Calculated properties

revPBE+D3(BJ) predicts that a (010) slab of cadmium tetraphosphide (space group P2₁/c) (film thickness 10.2 Å) (remark: doubtful: the cells may differ in a second way, such as a distortion that only some of them made, so their differences needn't come from the stated change) has an electron affinity of 4.2 eV.
PBEsol predicts that Ir₃WO₈ (space group P2/m) (remark: doubtful: it includes the strain energy of another functional's geometry) has a formation energy of -1.1 eV/atom.
PBEsol predicts that In on the Li site in lithium iron arsenide (space group P4/nmm) (1/8 substitution) has a substitution energy of 1.4 eV.
MS2 predicts that a 2D sheet of cobalt(II) bromide has an ionization potential of 6.5 eV.
HSEsol predicts that spinel zirconium(IV) nitride has a calculated widest gap near the Fermi level of 1.546 eV and a calculated gap between filled and empty levels of 1.546 eV. When Zr3N4 (cubic (c-Zr3N4), I-43d) is measured, the band gap is 1.6 eV.
AM05 gives a neutral Ti vacancy in cubic SrTiO3 (space group Pm-3m) (35-atom cell) (remark: doubtful) a net spin moment of the cell of 4 μB.
PBE gives a (11-20) slab of Al₂GaIn₂P₅ (space group R3m) (film thickness 4.0 Å) a calculated band gap of 2.0 eV.
r2SCAN predicts that zincblende aluminum antimonide has a calculated band gap of 1.5 eV. In the lab, it shows a band gap of 1.62 eV (cubic, 298 K).
revPBE gives neutral Ga on the Sc site in Al₂GaScO₆ (space group R3) (40-site supercell, all Δμ = 0 relative to the elemental phases) (remark: doubtful: it includes the strain energy of another functional's geometry) a formation energy of 3.9 eV.
r2SCAN gives rock-salt ThN (space group Fm-3m) a lattice constant a of 5.169 Å. In experiments on it, a = 5.16 Å (NaCl type).
MACE-MPA-0+D3(BJ) (machine-learned potential) gives Zn₅MgO₆ (space group P31m) an elastic constant C44 of 35.15 GPa.
PBE predicts that O substituting for N in rock-salt TiN (space group Fm-3m) (1 in 16) has a density of states within about 0.4 eV of the Fermi level of 0.418 states/eV per atom.
PBEsol gives a 2D sheet of MoWTe₃S a mean distance to the nearest neighbour of 2.578 Å, a height between the outermost atoms of 3.798 Å, a lattice constant a of 3.322 Å, a lattice constant b of 6.235 Å, a mean distance from Te to its 3 nearest neighbours of 2.778 Å and a mean distance from S to its 3 nearest neighbours of 2.385 Å.
LDA predicts that the (110) surface of galena (PbS) (space group Fm-3m) (12.7 Å film) has an electron affinity of 3.8 eV. As measured, PbS (Fm-3m) has an electron affinity of 4.6 eV (300 K).
HSE06 predicts that a 2D sheet of GaInTe₂ (remark: doubtful) has an ionization potential of 5.7 eV.
rev-vdW-DF2 gives a 2D sheet of TiHfS₂Se₂ (space group Pm) (1L) (remark: doubtful) a density of states within about 0.2 eV of the Fermi level of 0.122 states/eV per atom.
LAK predicts that a (001) slab of monoclinic zinc tungstate (film thickness 10.0 Å) (remark: doubtful: it includes the strain energy of another functional's geometry) has a surface energy of 1.0 J/m2.
LDA gives Ni₂CoSi₆ (space group P-3m1) a density of states within about 0.2 eV of the Fermi level of 0.211 states/eV per atom.
PBE gives Fe5Ni (space group Cmmm) (remark: doubtful) a density of states within about 0.2 eV of the Fermi level of 0.940 states/eV per atom.
HSEsol gives Zn₂SrBaO₂S₂ (space group Amm2) a calculated smallest direct gap of 3.663 eV.
LDA predicts that a substitutional P impurity in cubic diamond (carbon) (1/54 substitution) (remark: doubtful: it includes the strain energy of another functional's geometry) has a substitution energy of 6.4 eV.
PBE+D3(BJ) predicts that MoVS2Se2 (space group P-6m2) has a lattice constant a of 3.217 Å and a lattice constant c of 12.01 Å.
MACE-MPA-0+D3(BJ) (machine-learned potential) predicts that O on the N site (site 4 of 8) in Si₃Ge₃N₈ (space group Cc) (1/16 substitution) has a substitution energy of -1.7 eV.
r2SCAN predicts that a (010) slab of NiPdGeSi (space group Pmn2₁) (film thickness 11.5 Å) (remark: doubtful: it includes the strain energy of another functional's geometry) has a surface energy of 1.5 J/m2.